Relaxed structures from a DFT study of these cases:
- an O vacancy with added 2 H near the interface of nitrided SiO2 on the polar faces of 4H-SiC
- an O vacancy near the interface of nitrided SiO2 on the polar faces of 4H-SiC

They can include metastable forms and reference structures, such as a clean host or a free molecule. Learned potentials proposed many of the starting structures, and made any amorphous part.

A periodic cell (C83H5N13O61Si122, charge +2), relaxed in HSE06:
284
Lattice="11.0972 0 0 -0.4268 11.089 0 -0.4669 -0.38 26.8402" pbc="T T T"
C 7.983 0.722 0.529
C 6.264 6.486 0.549
C 2.026 2.058 0.722
C 3.272 7.301 0.693
C 0.231 7.946 0.691
C 10.145 2.944 0.765
N 8.362 8.785 0.753
N 4.997 1.363 0.927
N 7.097 3.605 0.94
N 4.173 4.269 0.925
C 1.191 5.061 0.857
N 5.392 9.557 0.862
N 2.44 10.247 0.947
N 10.547 10.974 0.886
N 9.234 5.799 0.966
Si 9.73 1.146 1.301
Si 7.974 6.962 1.313
Si 5.017 7.833 1.275
Si 10.13 9.312 1.319
Si 7.034 10.084 1.263
Si 1.577 0.327 1.366
Si 6.674 1.902 1.351
Si 3.728 2.499 1.411
Si 0.76 3.329 1.433
Si 8.793 4.106 1.417
Si 5.902 4.803 1.407
Si 1.993 8.562 1.367
Si 4.119 10.743 1.371
Si 2.86 5.586 1.471
Si -0.18 6.251 1.467
C 7.133 10.024 3.15
C 1.568 0.379 3.244
C 9.68 1.139 3.195
C 6.704 1.86 3.227
C 5.833 4.837 3.25
C 7.943 7.06 3.184
C 4.978 7.776 3.176
C 1.983 8.499 3.239
C 10.102 9.235 3.186
C 4.134 10.732 3.244
C 3.706 2.602 3.258
C 0.737 3.335 3.287
C 8.822 4.085 3.274
C 2.871 5.561 3.297
C -0.139 6.285 3.303
Si 6.679 8.296 3.84
Si 8.831 10.499 3.84
Si 6.267 0.144 3.874
Si 3.277 0.864 3.902
Si 0.292 1.607 3.89
Si 8.402 2.353 3.887
Si 5.424 3.091 3.893
Si 2.434 3.827 3.926
Si 10.535 4.558 3.923
Si 7.545 5.327 3.895
Si 4.573 6.074 3.904
Si 1.568 6.793 3.921
Si 9.664 7.529 3.877
Si 3.7 9.008 3.874
Si 0.714 9.742 3.881
C 6.686 8.284 5.737
C 8.826 10.483 5.731
C 6.27 0.138 5.76
C 3.282 0.876 5.778
C 0.291 1.609 5.767
C 8.403 2.353 5.766
C 5.425 3.1 5.767
C 2.438 3.836 5.789
C 10.537 4.57 5.788
C 7.544 5.33 5.765
C 4.57 6.065 5.774
C 1.574 6.791 5.79
C 9.666 7.537 5.756
C 3.702 9.005 5.764
C 0.712 9.736 5.76
Si 1.57 0.372 6.399
Si 9.681 1.112 6.39
Si 6.7 1.863 6.41
Si 3.72 2.604 6.411
Si 0.724 3.337 6.41
Si 8.821 4.087 6.397
Si 5.842 4.828 6.415
Si 2.866 5.565 6.417
Si -0.145 6.305 6.404
Si 7.964 7.053 6.407
Si 4.986 7.786 6.413
Si 1.997 8.515 6.423
Si 10.102 9.258 6.402
Si 7.12 9.999 6.397
Si 4.134 10.73 6.412
C 1.576 0.367 8.267
C 9.679 1.106 8.257
C 6.696 1.865 8.288
C 3.726 2.608 8.277
C 0.727 3.341 8.277
C 8.815 4.094 8.259
C 5.839 4.825 8.293
C 2.87 5.567 8.282
C -0.146 6.314 8.27
C 7.97 7.048 8.29
C 4.985 7.78 8.293
C 1.996 8.515 8.308
C 10.108 9.261 8.286
C 7.117 9.996 8.281
C 4.131 10.73 8.297
Si -0.126 -0.103 8.929
Si 7.976 0.632 8.926
Si 4.989 1.369 8.936
Si 2.027 2.082 8.883
Si 10.082 2.842 8.857
Si 7.121 3.596 8.93
Si 4.136 4.331 8.947
Si 1.154 5.102 8.885
Si 9.257 5.809 8.926
Si 6.263 6.55 8.939
Si 0.281 8.025 8.947
Si 8.402 8.775 8.931
Si 5.411 9.498 8.941
Si 3.279 7.283 8.954
Si 2.421 10.239 8.953
C 2.039 2.071 10.736
C 10.076 2.841 10.699
C 1.158 5.115 10.739
C -0.117 -0.093 10.826
C 7.978 0.638 10.815
C 4.984 1.37 10.823
C 7.129 3.602 10.817
C 4.139 4.334 10.848
C 9.263 5.806 10.82
C 6.267 6.549 10.828
C 0.27 8.022 10.848
C 8.405 8.784 10.818
C 5.404 9.488 10.834
C 3.272 7.275 10.853
C 2.415 10.233 10.856
Si 0.724 3.34 11.136
Si 9.7 1.149 11.427
Si 6.691 1.878 11.437
Si 8.857 4.069 11.432
Si 7.983 7.053 11.432
Si 7.109 10.006 11.448
Si 1.582 0.4 11.502
Si 3.697 2.605 11.462
Si 5.858 4.827 11.478
Si 2.837 5.546 11.494
Si -0.129 6.282 11.489
Si 4.978 7.756 11.492
Si 1.975 8.498 11.486
Si 10.109 9.285 11.471
Si 4.132 10.731 11.462
C 0.728 3.335 12.857
C 9.719 1.177 13.319
C 6.675 1.892 13.303
C 8.896 4.056 13.345
C 7.993 7.066 13.292
C 7.1 10.018 13.33
C 4.128 10.718 13.35
C 3.681 2.618 13.367
C 5.901 4.838 13.388
C 2.82 5.507 13.432
C -0.137 6.258 13.439
C 4.96 7.727 13.408
C 1.957 8.487 13.368
C 10.103 9.317 13.376
C 1.586 0.422 13.486
Si 6.246 0.171 13.947
Si 0.351 1.846 13.882
Si 8.4 2.363 13.916
Si 2.202 3.739 13.88
Si -0.38 4.386 13.889
Si 7.662 5.34 13.921
Si 3.674 8.987 13.928
Si 8.795 10.56 13.933
Si 3.33 0.897 14.011
Si 5.415 3.136 13.993
Si 9.669 7.591 13.96
Si 6.692 8.272 13.962
Si 4.552 5.967 14.063
Si 1.557 6.735 14.093
Si 0.708 9.748 14.066
C 0.723 3.301 15.17
H 6.707 8.268 15.441
O 7.962 5.466 15.531
O 3.472 8.945 15.549
O 3.644 0.986 15.633
O 8.389 2.193 15.553
O 8.547 10.741 15.565
N 6.296 0.428 15.69
O 4.579 5.691 15.706
N 9.496 7.787 15.675
N 5.371 3.12 15.755
N 0.723 9.433 15.809
N 1.623 6.802 15.875
Si 7.924 0.759 16.18
Si 5.056 1.487 16.305
H 0.705 3.271 16.258
Si 2.117 8.447 16.287
Si 9.001 6.319 16.432
Si 5.037 4.511 16.749
O 10.374 5.447 16.689
Si -0.628 8.791 16.705
Si 0.601 6.272 17.201
O 6.165 5.152 17.741
O 0.009 7.695 17.734
O 7.939 0.852 17.761
O 8.274 6.729 17.786
O 2.555 8.45 17.819
O 9.798 9.727 17.847
O 4.92 1.558 17.93
O 3.942 3.962 17.861
Si 6.933 6.311 18.563
O 1.105 5.671 18.653
O 6.013 7.636 18.718
Si 4.021 2.628 18.789
O 0.31 0.678 18.882
O 2.553 2.005 19.021
Si 10.036 10.494 19.245
Si 7.641 0.367 19.255
O 6.062 10.312 19.317
Si 2.472 8.861 19.359
O 2.095 10.43 19.419
Si 1.756 0.754 19.609
Si 5.553 8.814 19.724
O 9.021 -0.228 19.814
O 7.506 5.79 19.986
O 3.963 8.755 19.955
O 7.406 1.715 20.122
Si 0.713 6.38 20.093
O 1.435 7.852 20.114
O 4.614 2.883 20.281
O 10.186 6.201 20.368
O -0.363 9.836 20.599
O 9 3.825 20.902
Si 8.818 5.453 20.87
O 6.197 8.433 21.149
O 1.464 0.869 21.218
Si 7.966 2.646 21.326
O 1.365 5.679 21.427
Si 5.197 2.684 21.766
O 6.64 3.396 21.905
Si 0.258 10.676 21.857
O 5.449 1.125 22.149
O 7.777 10.171 22.256
O 8.422 5.902 22.393
O 8.62 1.694 22.472
Si 6.6 9.115 22.523
O 10.602 0.044 22.848
O 1.314 9.9 22.831
O 4.224 3.262 22.927
Si 9.028 0.227 23.015
Si 1.507 5.845 23.014
O 5.373 9.864 23.257
Si 5.32 0.284 23.515
O 2.586 6.973 23.465
O 7.061 7.947 23.503
O 2.064 4.483 23.664
Si 7.736 6.52 23.693
O 0.108 6.18 23.758
O 3.766 0.266 23.874
Si 3.375 3.736 24.186
Si 2.105 10.374 24.16
O 6.661 5.58 24.485
O 8.645 -0.009 24.602
O 6.172 0.924 24.766
O 8.865 6.828 24.805
Si 3.127 7.563 24.855
O 4.723 7.293 25.022
O 2.7 9.099 24.954
O 1.58 0.171 25.13
Si 10.275 6.125 25.064
O 0.036 2.26 25.207
O 2.753 2.594 25.174
O 4.337 4.652 25.186
O 8.333 2.389 25.315
O 9.977 4.548 25.413
Si 7.632 0.905 25.477
Si 5.414 5.882 25.454
Si 1.486 1.686 25.677
Si 9.783 2.969 25.779
O 2.525 6.733 26.137
O -0.163 7.167 26.155
H 0.78 4.692 26.609
H 7.943 8.375 26.565
H 3.717 3.934 26.735

A periodic cell (C83H5N13O61Si122, charge +1, net moment 1 μB), relaxed in HSE06:
284
Lattice="11.0972 0 0 -0.4268 11.089 0 -0.4669 -0.38 26.8402" pbc="T T T"
C 7.977 0.704 0.529
C 6.247 6.451 0.518
C 2.022 2.058 0.722
C 3.298 7.31 0.711
C 0.245 7.945 0.693
N 8.412 8.798 0.731
C 10.137 2.949 0.768
N 5.355 9.581 0.827
N 4.99 1.377 0.926
N 7.101 3.594 0.939
N 4.16 4.27 0.926
C 1.184 5.066 0.859
N 2.423 10.251 0.946
N 10.546 10.986 0.887
N 9.215 5.823 0.972
Si 9.718 1.143 1.298
Si 6.676 1.894 1.348
Si 7.919 7.006 1.322
Si 5.086 7.847 1.288
Si 10.141 9.313 1.305
Si 7.017 10.014 1.27
Si 1.567 0.327 1.369
Si 3.723 2.506 1.41
Si 0.754 3.333 1.43
Si 8.784 4.125 1.415
Si 5.902 4.798 1.388
Si 1.999 8.559 1.365
Si 4.107 10.75 1.354
Si 2.857 5.598 1.471
Si -0.196 6.257 1.464
C 1.563 0.38 3.248
C 9.674 1.136 3.194
C 6.697 1.856 3.225
C 5.83 4.835 3.242
C 7.944 7.049 3.199
C 4.966 7.772 3.19
C 1.977 8.499 3.24
C 10.097 9.233 3.181
C 7.126 10.024 3.156
C 4.128 10.73 3.238
C 3.699 2.6 3.26
C 0.729 3.335 3.287
C 8.818 4.083 3.274
C 2.865 5.557 3.298
C -0.141 6.285 3.303
Si 6.675 8.29 3.807
Si 8.819 10.495 3.831
Si 6.264 0.138 3.864
Si 3.274 0.86 3.896
Si 0.284 1.605 3.882
Si 8.395 2.349 3.877
Si 5.42 3.09 3.882
Si 2.428 3.826 3.918
Si 10.526 4.56 3.916
Si 7.544 5.326 3.887
Si 4.567 6.074 3.896
Si 1.566 6.793 3.911
Si 9.655 7.523 3.871
Si 3.695 9.001 3.868
Si 0.706 9.738 3.871
C 6.678 8.277 5.731
C 8.818 10.477 5.729
C 6.261 0.133 5.759
C 3.274 0.872 5.777
C 0.282 1.606 5.765
C 8.396 2.348 5.763
C 5.417 3.095 5.764
C 2.429 3.832 5.788
C 10.529 4.566 5.786
C 7.534 5.322 5.766
C 4.564 6.057 5.774
C 1.568 6.787 5.788
C 9.659 7.534 5.756
C 3.694 9.003 5.765
C 0.704 9.733 5.758
Si 1.562 0.368 6.389
Si 9.671 1.107 6.38
Si 6.692 1.856 6.399
Si 3.713 2.599 6.402
Si 0.716 3.333 6.401
Si 8.812 4.083 6.388
Si 5.835 4.822 6.408
Si 2.859 5.561 6.407
Si -0.153 6.303 6.394
Si 7.954 7.049 6.395
Si 4.982 7.782 6.401
Si 1.99 8.512 6.414
Si 10.094 9.253 6.394
Si 7.111 9.989 6.384
Si 4.127 10.726 6.405
C 1.568 0.362 8.263
C 9.672 1.101 8.254
C 6.688 1.861 8.285
C 3.718 2.603 8.274
C 0.719 3.337 8.275
C 8.807 4.089 8.257
C 5.831 4.82 8.292
C 2.862 5.562 8.279
C -0.153 6.31 8.267
C 7.962 7.042 8.287
C 4.977 7.775 8.291
C 1.988 8.51 8.306
C 10.1 9.257 8.284
C 7.109 9.991 8.277
C 4.123 10.726 8.296
Si 10.074 2.837 8.849
Si -0.134 -0.108 8.92
Si 7.968 0.626 8.916
Si 4.981 1.365 8.928
Si 2.019 2.077 8.874
Si 7.113 3.591 8.921
Si 4.128 4.327 8.939
Si 1.146 5.098 8.877
Si 9.249 5.804 8.917
Si 6.256 6.545 8.931
Si 3.272 7.279 8.945
Si 0.274 8.021 8.938
Si 8.393 8.77 8.922
Si 5.404 9.493 8.932
Si 2.414 10.234 8.944
C 2.031 2.067 10.732
C 10.068 2.836 10.695
C 1.15 5.11 10.736
C -0.125 -0.098 10.822
C 7.97 0.633 10.811
C 4.976 1.365 10.82
C 7.121 3.597 10.813
C 4.131 4.329 10.845
C 9.255 5.801 10.817
C 6.259 6.544 10.824
C 3.264 7.27 10.85
C 0.262 8.017 10.844
C 8.397 8.779 10.814
C 5.397 9.483 10.831
C 2.407 10.227 10.853
Si 0.716 3.335 11.128
Si 9.692 1.143 11.419
Si 6.683 1.873 11.429
Si 8.849 4.064 11.424
Si 7.975 7.048 11.424
Si 7.102 10 11.44
Si 1.574 0.394 11.493
Si 3.689 2.6 11.454
Si 5.85 4.822 11.47
Si 2.829 5.541 11.486
Si -0.137 6.277 11.48
Si 4.97 7.75 11.484
Si 1.968 8.493 11.479
Si 10.101 9.279 11.463
Si 4.124 10.726 11.454
C 0.72 3.33 12.851
C 9.711 1.171 13.314
C 6.667 1.886 13.298
C 8.888 4.05 13.34
C 7.985 7.061 13.288
C 7.092 10.013 13.325
C 4.12 10.712 13.345
C 3.674 2.613 13.363
C 5.893 4.833 13.384
C 2.812 5.502 13.429
C -0.145 6.252 13.435
C 4.953 7.721 13.405
C 1.95 8.481 13.365
C 10.096 9.312 13.371
C 1.578 0.417 13.482
Si 6.238 0.165 13.939
Si 0.343 1.84 13.875
Si 8.393 2.357 13.909
Si 2.194 3.734 13.874
Si -0.388 4.38 13.882
Si 7.654 5.334 13.914
Si 3.666 8.981 13.922
Si 8.788 10.555 13.925
Si 3.322 0.891 14.004
Si 5.407 3.13 13.986
Si 9.661 7.586 13.954
Si 6.684 8.267 13.955
Si 4.544 5.962 14.057
Si 1.549 6.729 14.087
Si 0.701 9.743 14.059
C 0.715 3.296 15.165
H 6.7 8.266 15.435
O 8.381 2.187 15.548
O 7.956 5.461 15.526
O 3.465 8.938 15.545
O 3.635 0.979 15.628
O 8.54 10.735 15.559
N 6.288 0.421 15.684
O 4.571 5.684 15.703
N 9.49 7.782 15.67
N 5.364 3.113 15.75
N 0.717 9.427 15.805
N 1.613 6.795 15.872
Si 7.915 0.753 16.172
Si 5.048 1.479 16.297
H 0.696 3.267 16.252
Si 2.109 8.44 16.281
Si 8.992 6.316 16.427
Si 5.029 4.503 16.744
O 10.363 5.443 16.691
Si -0.635 8.786 16.7
Si 0.592 6.268 17.199
O 6.156 5.146 17.737
O 0 7.691 17.73
O 7.931 0.846 17.753
O 8.26 6.729 17.778
O 2.548 8.44 17.814
O 9.794 9.725 17.842
O 4.911 1.548 17.922
O 3.936 3.953 17.857
Si 6.922 6.306 18.559
O 1.097 5.668 18.652
O 5.998 7.629 18.714
Si 4.013 2.617 18.784
O 0.296 0.678 18.88
O 2.542 1.997 19.009
Si 7.63 0.36 19.248
Si 10.027 10.49 19.242
O 6.05 10.306 19.302
Si 2.46 8.856 19.352
O 2.08 10.424 19.401
Si 1.744 0.749 19.604
Si 5.542 8.81 19.72
O 9.008 -0.241 19.804
O 3.951 8.754 19.948
O 7.498 5.786 19.98
O 7.397 1.708 20.11
Si 0.703 6.375 20.096
O 1.422 7.85 20.106
O 4.607 2.863 20.273
O 10.174 6.193 20.36
O -0.369 9.835 20.595
O 8.986 3.815 20.887
Si 8.807 5.444 20.869
O 6.19 8.432 21.141
O 1.459 0.863 21.211
Si 7.953 2.637 21.321
O 1.354 5.681 21.428
Si 5.185 2.668 21.765
O 6.627 3.388 21.892
Si 0.251 10.673 21.859
O 5.451 1.111 22.145
O 7.774 10.162 22.245
O 8.413 5.884 22.389
O 8.609 1.684 22.46
Si 6.598 9.105 22.522
O 10.59 0.044 22.839
O 1.307 9.897 22.826
O 4.201 3.242 22.911
Si 9.015 0.22 23.018
Si 1.494 5.837 23.021
O 5.371 9.854 23.251
Si 5.32 0.274 23.518
O 2.572 6.96 23.472
O 7.062 7.93 23.485
O 2.046 4.462 23.643
Si 7.728 6.501 23.697
O 0.093 6.168 23.755
O 3.761 0.257 23.857
Si 3.357 3.721 24.177
Si 2.103 10.366 24.161
O 6.653 5.557 24.473
O 8.63 -0.024 24.596
O 6.171 0.915 24.761
O 8.86 6.82 24.797
Si 3.135 7.55 24.86
O 2.707 9.09 24.937
O 4.729 7.268 24.985
O 1.575 0.163 25.122
Si 10.268 6.116 25.075
O 0.027 2.248 25.206
O 2.738 2.577 25.158
O 4.319 4.637 25.158
O 8.334 2.371 25.306
O 9.967 4.537 25.404
Si 7.627 0.889 25.494
Si 5.406 5.857 25.456
Si 1.475 1.675 25.683
Si 9.775 2.96 25.788
O 2.543 6.735 26.147
O -0.162 7.161 26.151
H 8.001 8.388 26.545
H 0.773 4.693 26.611
H 3.701 3.934 26.737

A periodic cell (C83H5N13O61Si122), relaxed in HSE06:
284
Lattice="11.0972 0 0 -0.4268 11.089 0 -0.4669 -0.38 26.8402" pbc="T T T"
C 7.997 0.706 0.563
C 2.04 2.057 0.732
C 3.322 7.296 0.731
C 0.234 7.945 0.703
C 10.141 2.94 0.822
C 6.336 6.57 0.791
N 5.019 1.383 0.947
C 1.227 5.061 0.888
N 8.388 8.797 0.908
N 5.419 9.566 0.903
N 10.558 10.973 0.921
N 7.11 3.622 0.979
N 4.204 4.293 0.981
N 9.26 5.83 1.024
N 2.466 10.251 0.968
Si 9.741 1.135 1.33
Si 5.047 7.857 1.35
Si 10.061 9.289 1.312
Si 7.116 10.014 1.28
Si 1.591 0.323 1.386
Si 6.693 1.914 1.367
Si 3.773 2.597 1.378
Si 0.777 3.333 1.445
Si 5.858 4.812 1.408
Si 2.96 5.521 1.447
Si 8.045 7.084 1.403
Si 2.014 8.552 1.357
Si 4.154 10.762 1.391
Si 8.788 4.142 1.45
Si -0.148 6.253 1.491
C 9.694 1.137 3.23
C 4.998 7.792 3.246
C 10.139 9.242 3.224
C 7.141 10.037 3.204
C 1.59 0.382 3.27
C 6.722 1.867 3.255
C 3.723 2.6 3.271
C 0.756 3.337 3.309
C 8.842 4.094 3.314
C 5.866 4.845 3.29
C 2.893 5.569 3.312
C -0.11 6.292 3.337
C 7.99 7.066 3.284
C 2.006 8.502 3.25
C 4.152 10.742 3.273
Si 6.287 0.15 3.892
Si 3.298 0.879 3.906
Si 0.31 1.609 3.899
Si 8.418 2.359 3.901
Si 5.438 3.106 3.898
Si 2.464 3.836 3.925
Si 10.557 4.565 3.935
Si 7.564 5.339 3.925
Si 4.595 6.072 3.919
Si 1.602 6.792 3.923
Si 9.696 7.543 3.915
Si 6.711 8.305 3.88
Si 3.718 9.017 3.892
Si 0.733 9.741 3.888
Si 8.85 10.49 3.859
C 6.284 0.144 5.791
C 3.298 0.88 5.797
C 0.308 1.611 5.788
C 8.421 2.356 5.791
C 5.441 3.102 5.79
C 2.455 3.839 5.807
C 10.557 4.573 5.812
C 7.564 5.331 5.807
C 4.589 6.067 5.804
C 1.596 6.796 5.81
C 9.695 7.542 5.801
C 6.705 8.289 5.784
C 3.717 9.012 5.793
C 0.735 9.74 5.783
C 8.845 10.484 5.763
Si 1.589 0.375 6.403
Si 9.697 1.114 6.398
Si 6.714 1.867 6.418
Si 3.737 2.607 6.414
Si 0.744 3.339 6.414
Si 8.84 4.09 6.409
Si 5.86 4.83 6.425
Si 2.885 5.568 6.421
Si -0.121 6.309 6.415
Si 7.987 7.054 6.423
Si 5.003 7.789 6.424
Si 2.014 8.518 6.432
Si 10.125 9.262 6.417
Si 7.137 10.004 6.412
Si 4.149 10.736 6.421
C 1.59 0.368 8.283
C 9.695 1.108 8.276
C 6.712 1.868 8.308
C 3.74 2.608 8.292
C 0.742 3.341 8.295
C 8.833 4.094 8.281
C 5.854 4.826 8.313
C 2.885 5.567 8.299
C -0.128 6.313 8.291
C 7.987 7.048 8.316
C 4.998 7.782 8.315
C 2.011 8.515 8.328
C 10.125 9.264 8.309
C 7.133 9.999 8.305
C 4.146 10.732 8.316
Si -0.111 -0.101 8.935
Si 7.992 0.634 8.934
Si 5.003 1.371 8.94
Si 2.042 2.082 8.886
Si 10.098 2.842 8.865
Si 7.137 3.597 8.936
Si 4.15 4.332 8.949
Si 1.17 5.101 8.891
Si 9.273 5.809 8.934
Si 6.278 6.551 8.946
Si 8.418 8.776 8.94
Si 5.426 9.499 8.947
Si 3.294 7.283 8.959
Si 0.297 8.025 8.954
Si 2.435 10.239 8.956
C 2.05 2.07 10.746
C 10.088 2.839 10.714
C -0.106 -0.094 10.84
C 7.992 0.637 10.829
C 4.996 1.369 10.833
C 7.142 3.601 10.829
C 1.169 5.112 10.751
C 9.275 5.804 10.835
C 6.279 6.548 10.84
C 8.418 8.782 10.833
C 5.417 9.486 10.846
C 4.151 4.332 10.856
C 3.283 7.273 10.865
C 0.282 8.02 10.861
C 2.426 10.232 10.866
Si 0.736 3.338 11.14
Si 9.712 1.147 11.434
Si 6.704 1.877 11.437
Si 8.869 4.067 11.438
Si 7.994 7.051 11.435
Si 1.592 0.398 11.501
Si 3.708 2.604 11.459
Si 5.869 4.825 11.477
Si 2.848 5.543 11.491
Si -0.118 6.279 11.489
Si 4.989 7.754 11.494
Si 1.987 8.498 11.486
Si 10.12 9.284 11.476
Si 7.123 10.003 11.45
Si 4.143 10.728 11.458
C 0.735 3.331 12.864
C 9.729 1.173 13.333
C 6.686 1.887 13.305
C 8 7.061 13.299
C 7.112 10.011 13.335
C 4.138 10.712 13.346
C 3.689 2.615 13.365
C 8.905 4.052 13.357
C 5.907 4.833 13.39
C 2.826 5.503 13.428
C -0.129 6.253 13.442
C 4.969 7.723 13.415
C 1.966 8.485 13.371
C 10.112 9.314 13.385
C 1.591 0.418 13.487
Si 6.257 0.162 13.934
Si 0.36 1.843 13.887
Si 8.408 2.359 13.923
Si 2.212 3.736 13.88
Si -0.371 4.383 13.894
Si 7.665 5.334 13.92
Si 3.682 8.983 13.927
Si 8.803 10.557 13.941
Si 3.335 0.89 13.992
Si 5.423 3.129 13.984
Si 9.676 7.585 13.958
Si 6.7 8.267 13.965
Si 4.554 5.961 14.055
Si 1.565 6.732 14.08
Si 0.717 9.744 14.066
C 0.737 3.3 15.177
H 6.715 8.265 15.445
O 7.947 5.461 15.535
O 3.479 8.94 15.549
O 3.638 0.97 15.613
O 8.388 2.189 15.562
O 8.55 10.74 15.576
N 6.301 0.409 15.675
N 5.379 3.101 15.745
O 4.557 5.67 15.696
N 9.496 7.781 15.672
N 0.731 9.426 15.813
N 1.624 6.794 15.859
Si 7.919 0.754 16.184
Si 5.056 1.46 16.27
H 0.722 3.27 16.265
Si 2.124 8.435 16.283
Si 8.98 6.324 16.431
Si 5.017 4.488 16.733
O 10.351 5.447 16.688
Si -0.624 8.779 16.697
Si 0.599 6.258 17.171
O 6.116 5.166 17.728
O 0.02 7.682 17.719
O 7.901 0.861 17.765
O 3.919 3.913 17.824
O 8.219 6.753 17.762
O 2.578 8.417 17.811
O 9.779 9.696 17.835
O 4.89 1.491 17.881
Si 6.872 6.339 18.54
O 1.131 5.653 18.603
Si 3.981 2.556 18.719
O 5.954 7.664 18.707
O 0.251 0.665 18.85
O 2.494 1.971 18.933
Si 9.996 10.473 19.23
Si 7.602 0.369 19.263
Si 2.446 8.846 19.345
O 6.01 10.327 19.312
O 2.041 10.41 19.357
Si 1.705 0.734 19.563
Si 5.515 8.831 19.743
O 8.975 -0.267 19.78
O 7.428 5.82 19.962
Si 0.657 6.371 20.02
O 3.924 8.77 19.98
O 7.386 1.71 20.135
O 10.12 6.186 20.138
O 1.405 7.832 20.077
O 4.621 2.722 20.18
O -0.394 9.829 20.579
Si 8.785 5.5 20.786
O 8.866 3.87 20.893
O 1.432 0.863 21.168
O 6.186 8.455 21.155
Si 7.862 2.678 21.353
O 1.174 5.664 21.386
Si 5.078 2.512 21.705
Si 0.21 10.691 21.839
O 6.47 3.329 21.907
O 5.444 0.993 22.15
O 7.659 10.334 22.19
H 4.586 5.811 22.333
O 8.58 6.093 22.269
O 8.585 1.792 22.503
Si 6.613 9.164 22.523
O 3.858 2.941 22.655
O 10.535 0.089 22.781
O 1.255 9.916 22.809
Si 8.969 0.304 23.015
Si 1.254 5.721 22.991
O 5.353 9.788 23.306
O 1.747 4.266 23.458
O 2.307 6.825 23.504
O 7.275 8.066 23.454
Si 5.296 0.207 23.559
Si 7.774 6.556 23.574
Si 4.965 5.79 23.752
O -0.116 6.083 23.75
O 3.737 0.186 23.898
Si 3.103 3.552 23.937
O 6.548 5.561 23.895
Si 2.046 10.327 24.171
O 4.164 4.614 24.549
O 4.606 7.207 24.49
O 8.621 -0.001 24.582
O 6.151 0.867 24.786
Si 3.034 7.476 24.787
O 8.692 6.59 24.88
O 2.598 9.009 24.901
O 2.619 2.495 25.052
Si 10.161 6.038 25.14
O 1.521 0.091 25.155
O -0.057 2.128 25.235
O 8.285 2.355 25.365
Si 7.609 0.86 25.527
O 9.987 4.457 25.489
Si 1.417 1.615 25.7
Si 9.743 2.897 25.846
O 2.67 6.707 26.162
O -0.22 7.117 26.154
H 5.893 6.179 26.536
H 0.803 4.681 26.639
